Simulation summary

HSE06//r2SCAN+rVV10 predicts that GaN(10-10) with each uppermost Ga singly capped by F and each uppermost N by H, at 2.0 adsorbed HF per nm² (0.99 nm² cell) has an E_v of the slab's upper half relative to E_vac of -8.82 eV and a LUMO level of the upper half of the slab relative to vacuum of -4.97 eV. r2SCAN+rVV10 predicts that Ge(111), with one Cl on each top Ge atom, after adsorbing 9.6 Cl per nm² (1.25 nm² cell) (remark: a rebuilt layer, which a real surface needn't reach; this method missed its lab check on level shifts) has an E_v of the slab's upper half relative to E_vac of -6.50 eV and a LUMO level of the upper half of the slab relative to vacuum of -5.61 eV. HSE06//r2SCAN+rVV10 gives a-Si3N4 with F and NH (rearranged) plus 6.9 adsorbed HF per nm² (1.16 nm² cell) (remark: a rebuilt layer, which a real surface needn't reach; one patch of a glass that a learned potential made) an E_v of the slab's upper half relative to E_vac of -7.19 eV and a LUMO level of the upper half of the slab relative to vacuum of -1.22 eV. r2SCAN+rVV10 predicts that Si(111)-(2×2) with adatoms and rest atoms and 3.9 HBr nm⁻² adsorbed on the initially clean surface (1.53 nm² cell) (remark: a rebuilt layer, which a real surface needn't reach; this method missed its lab check on level shifts) has an E_v of the slab's upper half relative to E_vac of -5.46 eV and a LUMO level of the upper half of the slab relative to vacuum of -4.22 eV. r2SCAN+rVV10 predicts that α-quartz SiO2(10-10) with 7.6 vicinal silanols per nm², after adsorbing 3.1 HCl per nm² (1.31 nm² cell) has an E_v of the slab's upper half relative to E_vac of -8.40 eV and a LUMO level of the upper half of the slab relative to vacuum of -1.63 eV. r2SCAN+rVV10 gives initially bare (001)-oriented monoclinic WO3 with 3.7 × 10¹⁴ S atoms/cm² incorporated in place of O (1.08 nm² cell) an E_v of the slab's upper half relative to E_vac of -7.33 eV and a LUMO level of the upper half of the slab relative to vacuum of -6.08 eV. r2SCAN+rVV10 gives initially bare rutile TiO2(110), after adsorbing 7.8 HBr per nm² (1.15 nm² cell) (remark: a rebuilt layer, which a real surface needn't reach; sensitive to the slab's thickness) an E_v of the slab's upper half relative to E_vac of -7.44 eV and a LUMO level of the upper half of the slab relative to vacuum of -6.43 eV.